DFT results

Formula; Space group; System; Theory; Remark; Result
acac adsorbed on Ru(0001); -; acac: acetylacetonate; optB88-vdW//rev-vdW-DF2; the same calculation in rev-vdW-DF2 missed its lab check; formation energy relative to CH4(g), H2O(g) and H2(g) 3.49 eV
surface reaction CH3C(C)CH2(ads) → CH2CC(ads) + CH3(ads) on Mo/N-terminated β-Mo2N(001); -; -; r²SCAN+rVV10//rev-vdW-DF2; the same calculation in rev-vdW-DF2 missed its lab check; Ea from the adsorbed reactant 0.99 eV
BN; F-43m; F on N's site, charge +1, 1 unpaired electron, no free-carrier scattering, 1e20 defects/cm³; r²SCAN + T-matrix and Boltzmann transport; "this method missed its lab check on dopants that give free carriers; the defect's scattering is probably a little low; leaves out scattering by the defect's spin or reorientation; rough, as an atom is too loosely held to be harmonic"; "lattice thermal conductivity κL at 200 K 377 W/m-K; lattice thermal conductivity κL at 400 K 292 W/m-K; lattice thermal conductivity κL at 600 K 250 W/m-K"
dissociative electron attachment to gas-phase RuCl2(OH) forming OH⁻ and RuCl2; -; -; B2GP-PLYP-D3(BJ)//ωB97X-D3(BJ); "not checked against measurements; a ground state's spin is unsure"; thermodynamic energy threshold E_thr at 0 K 0.73 eV
Si(100)-(2×1), with one H on each dimer atom, then modified (H replaced by Cl: 0.8 per nm²); -; recoil ejection of SiCl from the surface, kick along the outward normal to the group SiCl as a whole, which has 3 Si-Si bonds to the surface and whose Si lies 1.94 Å below the highest atom, 1.18 nm² cell at 0 K; r²SCAN molecular dynamics; not checked against measurements; "outward translational energy of desorbed SiCl (estimated, 9.692 eV recoil) 0.34 eV; outward translational energy of desorbed SiCl (estimated, 9.915 eV recoil) 0.63 eV; outward translational energy of desorbed SiCl (estimated, 11.59 eV recoil) 2.76 eV"
indium gallium zinc oxide (InGaZnO4); P2/m, #10; Cr at the Ga position, ordered cations, ground-state configuration in each charge state; r²SCAN; not checked against measurements; "relaxation volume for q = +2, EF at the VBM 5.0 Å3; Ω_rel for q = +2 with EF at the conduction-band minimum 11.4 Å3"
gaseous GeH3(SiMe3); -; name: (trimethylsilyl)germane; r²SCAN-D4//ωB97X-D3(BJ); not checked against measurements; AIE 8.29 eV
o-Hf0.5Zr0.5O2 (Pca2₁, polar) with 3.12% of O sites vacant and uncompensated; -; (111)-oriented film at +2% biaxial strain, single Hf16Zr16O62 special quasirandom structure; r²SCAN+rVV10; -; "mass density ρ 8.063 g/cm3; effective infrared-active mode frequency 293 cm⁻¹"
non-crystalline Si3N4 with 4.3 surface NH2 and 4.3 surface NH per square nanometer; -; "reaction N-H* + Ru(tmm)(CO)3 → N-Ru(CO)3(tmm·H)* (Ru(tmm)(CO)3 = tricarbonyl(trimethylenemethane)ruthenium) at a full inhibitor layer of dichlorodimethylsilane (bound by SiMe2Cl2 + H* → SiC2H6Cl* + HCl; 2.6 per nm²), 1.16 nm² supercell"; optB88-vdW//r²SCAN+rVV10; "not checked against measurements; from a constrained structure, not a true saddle; its edge-sharing tetrahedra may be unusually reactive; one patch of a glass that a learned potential made; the slab has a lower form"; "transition-state energy relative to the separated reactants 1.93 eV; activation barrier from the adsorbed state 2.66 eV; ΔETS = ETS(with inhibitor) − ETS(without inhibitor), best site on each surface 1.80 eV"
reaction SbO2Br(g) + e⁻ → SbO2⁺(g) + Br(g) + 2e⁻; -; -; r²SCAN-D4//ωB97X-D3(BJ); "not checked against measurements; a ground state's spin is unsure"; thermodynamic energy threshold E_thr at 0 K 12.13 eV
gas-phase dissociative ionization e⁻ + LaEtCl2 → LaEtCl + Cl⁺ + 2 e⁻; -; -; CCSD(T)//ωB97X-D3(BJ); not checked against measurements; thermodynamic energy threshold E_thr at 0 K 18.22 eV
bare W(110); -; "reaction [S]* + Ta(NtBu)(NMe2)3 → NMe2* + [S]Ta(NtBu)(NMe2)2* (Ta(NtBu)(NMe2)3 = (tert-butylimido)tris(dimethylamido)tantalum) at a full inhibitor layer of butanethiol (bound by BuSH → C4H9* + S* + ½ H2; 2.7 per nm²), 1.48 nm² cell, gas at 10 Pa"; transition-state theory on optB88-vdW//r²SCAN+rVV10; "not checked against measurements; from a constrained structure, not a true saddle; the product can fall back, so it assumes a further step that takes 1 s; the separated products may be too high; with estimated vibrations"; "base-10 logarithm of the per-site net rate in s⁻¹ at 150 °C, assuming no competing reactions -17.0; base-10 logarithm of the per-site net rate in s⁻¹ at 250 °C, assuming no competing reactions -17.4; base-10 logarithm of the per-site net rate in s⁻¹ at 350 °C, assuming no competing reactions -17.6"
aqueous cleavage of the Si-N bond of Si(NH2)3-NH2 (a cluster model of silicon nitride) by acetic acid; -; 3 added explicit waters, c(etchant) = 1 mol/L, along the associative path; PBE0-D3(BJ)/SMD//B3LYP-D4; "this method missed its lab check; ωB97M-V's Si-N barriers are far below those from measured etch rates"; "maximum Gibbs energy rise from the reactants or any minimum to a later transition state at 25 °C 23.6 kJ/mol; per-bond log10 TST rate (rate in s⁻¹) for 1 M etchant at T = 25 °C 8.7"
unsupported 6-cation-layer ZrO2 (110) slab cleaved from the tetragonal P42/nmc phase; -; indexed with a = 3.6 Å, b = 3.6 Å, c = 5.2 Å, O adatoms in a peroxo configuration, 1 per 26 Å² cell on each face; HSE06 on r²SCAN+rVV10 geometries; "not checked against measurements; it may have no barrier to the lower form; only metastable"; "surface energy γ (mean of both faces, relative to the crystal and free O2 at 0 K) 1.80 J/m2; relative energy ΔE taking the bulk m-phase (P21/c) and isolated O2 at 0 K as zero 591.0 meV per cation; energy of the peroxide-bearing film minus that of the bare film and the O2 consumed, per added O 0.028 eV; absolute vacuum-level difference between the two surfaces 0.00 eV; IE shift vs. bare film (from bulk Ev, avg. of both faces) 0.01 eV"
reaction RhCl* + H* → Rh* + HCl* on Rh(111); -; -; r²SCAN+rVV10//rev-vdW-DF2; "the same calculation in rev-vdW-DF2 missed its lab check; only an estimate, as no saddle converged; the slab's lower magnetic state isn't used"; transition-state energy relative to the separately adsorbed reactants 1.77 eV
single gas-phase pair of neutral Ta and Bi atoms; -; lowest-energy state found, with respect to the isolated atoms; scalar-relativistic r²SCAN; "not checked against measurements; lacks spin-orbit coupling, which matters here"; "interaction energy at a separation of 1.2 Å 150.2 eV; interaction energy at a separation of 1.3 Å 99.86 eV; interaction energy at a separation of 1.4 Å 66.31 eV; interaction energy at a separation of 1.5 Å 43.95 eV; interaction energy at a separation of 1.6 Å 28.93 eV; interaction energy at a separation of 1.8 Å 11.45 eV"
reaction of Cl⁻ with the SiGe oxide cluster model Ge(OH)3-OSiH3 that breaks the Ge–O bond in aqueous solution; -; 3 added explicit waters, c(etchant) = 1 mol/L, along the associative path; ωB97M-V/SMD//B3LYP-D4; this method missed its lab check; "contribution of the gas-phase electronic energy to Δ‡G at T = 25 °C -69.3 kJ/mol; implicit solvation term in ΔG‡ (25 °C) 87.0 kJ/mol; zero-point energy contribution to the Gibbs free energy of activation at 25 °C 5.8 kJ/mol; thermal enthalpy contribution to ΔG‡ at 25 °C -1.6 kJ/mol; −TΔ‡S (25 °C) 58.2 kJ/mol"
La2B3Br; P-6m2, #187; r²SCAN geometry; HSE; -; ⟨vF⟩ 3.10 ×10⁵ m/s
one Ir atom on substrate-free monolayer 1H-MoSe2 with an isolated O_Se point defect in the top Se sublayer; -; -; HSE06+rVV10 on r²SCAN+rVV10 geometries; the same calculation in r2SCAN+rVV10 missed its lab check; "E_ads at the most favorable site, referenced to the isolated atom, positive for binding 3.44 eV; ETS (through-sheet penetration, free atom = 0) -2.03 eV; most favourable site energy, adatom on the perfect sheet taken as zero -0.63 eV; energy relative to an adatom on the pristine sheet at the transition state for passing through 0.78 eV"
gas-phase ion-pair formation e⁻ + SnMe3(OPh) → SnMe2(OPh)⁺ (rearranged) + CH3⁻ + e⁻; -; -; B2GP-PLYP-D3(BJ)//ωB97X-D3(BJ); not checked against measurements; thermodynamic energy threshold E_thr at 0 K 9.44 eV
O vacancy close to the Si(110)/SiO2 interface; -; interface 2, depth 4.7 Å into a-SiO2, 2 silicon neighbors; HSE; "one site in one model; shallow levels aren't counted"; stable defect charge state q from VBM to CBM of Si 0.00 e
the gas-phase ion-pair formation e⁻ + RhH(OAc)2 → Rh(OAc)2⁺ + H⁻ + e⁻; -; -; r²SCAN-D4//ωB97X-D3(BJ); "not checked against measurements; a ground state's spin is unsure"; thermodynamic energy threshold E_thr at 0 K 10.30 eV
In-Ga-Zn oxide (amorphous, 10:1:1 metal atomic ratio); -; "H atom (neighbours In at 1.81 Å (which has 5 O), In at 1.88 Å (4 O); nearest O at 2.61 and 2.64 Å) at an O vacancy holding two H (charge 0; as two H on metals; the missing O was bonded to 4 In; nearest metals In at 2.1 Å, In at 2.2 Å, In at 2.3 Å, In at 2.3 Å and In at 3.4 Å)"; HSE06 on r²SCAN geometries; "such values missed their lab check, which had only other elements; a learned potential made the glass"; "C_Q(²H) 0.076 MHz; quadrupolar asymmetry parameter ηQ 0.15"
bare RuAl(110); -; "O atom (in OH; bonded to H, and to Al and 2 Ru of the surface; one of 2 alike) of reacted H2O2 (split into 2 × OH (on Al and Ru)), coverage 1.00 per nm²"; r²SCAN+rVV10; other products may be lower; "O–H bond length 0.96 Å; adsorbate–surface O–Al bond length 1.83 Å; distance from O to the nearest surface Ru atom 2.22 Å; max. O-Ru bond length (adsorbate-substrate) 2.25 Å; perpendicular height above the outermost heavy atom of the adsorbate-free substrate 1.3 Å"
T-phase (P4mm) BaTiO3 (001) layer between two grounded Ag (001) contacts; -; 17 cation planes thick, ending in BaO, fcc Ag strained to fit the film, abrupt single-domain model; LDA on r²SCAN+rVV10 geometries; "the same calculation in r2SCAN+rVV10 missed its lab check; sensitive to the k-mesh; includes any change in the interface's bonding"; Φn(P away from electrode) − Φn(P toward electrode) 0.72 eV
gas-phase reaction MgF → Mg + F; -; -; ωB97M-V//PBE0-D3(BJ) in PySCF; not checked against measurements; bond dissociation energy at 298 K (as an enthalpy) 414.8 kJ/mol
bare α-Al2O3(0001); -; "surface Al atom (bonded to 5 O; 1.5 Å below the adsorbate-free surface's top heavy atom) beside reacted SiHMe3 (split into C2H7Si (on Al and O) and CH3 (on Al)), coverage 0.73 per nm²"; PBEsol ΔSCF on r²SCAN+rVV10 geometries; "its lab check passed, but had no case like this; other products may be lower"; EB(Al 2p3/2) − EB(substrate Al 2p3/2) 0.28 eV
dried a-SiO2 slab with a free OH coverage of 1.4 nm⁻² and strained Si exposed at the surface; -; N atom (bonded to H and 2 C) of intact adsorbed pyrrole, at a coverage of 0.69/nm²; HSE06 ΔSCF on r²SCAN+rVV10 geometries; "not checked against measurements; one small patch, and a learned potential made the glass; the surface is metastable, as it has a lower form"; core-level N 1s binding-energy shift (relative to N bonded to H and 2 C in gaseous pyrrole) 1.10 eV
C at the Σ11 (332)[1-10] symmetric tilt grain boundary in bcc Mo; -; interstitial, 4.3 solute atoms per nm²; PBEsol + Landauer transport; "the same calculation in r2SCAN missed its lab check on pure metals' clean boundaries; may not be converged"; "change in specific resistance relative to the clean grain boundary 0.11 fΩ m²; AR 0.996 fΩ m²; mean electron reflectance 55.4 %; Landauer conductance per unit cross-sectional area 0.5561 ×10¹⁵ S/m²"
gas-phase reaction Zn(NMe2)2 + H2O → Zn(NMe2)(OH) + HNMe2; -; -; transition-state theory on ωB97M(2)//PBE0-D3(BJ); "not checked against measurements; the reactants first form a complex; the barrier from the reactants' complex may be much higher"; "common logarithm of the pseudo-unimolecular rate constant in s⁻¹ at 200 °C with the co-reactant at 100 Pa 5.2; common logarithm of the pseudo-unimolecular rate constant in s⁻¹ at 300 °C with the co-reactant at 100 Pa 4.8; common logarithm of the pseudo-unimolecular rate constant in s⁻¹ at 400 °C with the co-reactant at 100 Pa 4.6"
zinc and tantalum co-doped zinc blende AlN, 16.7 at.% Zn and 8.33 at.% Ta on the cation sublattice; -; zero external stress, random alloy modelled by one Al36Zn8Ta4N48 SQS; r²SCAN+rVV10; the same calculation in HSE06 missed its lab check; calculated energy gap (counting any defect levels) 0.82 eV
TiCl4 on GaN(0001) covered by Cl at three-quarters of a monolayer, counted per top Ga atom; -; molecular adsorption, coverage 0.95 nm⁻²; rev-vdW-DF2//r²SCAN+rVV10; "not checked against measurements; the slab has an unscreened polarization field"; adsorption energy (negative if bound) -0.32 eV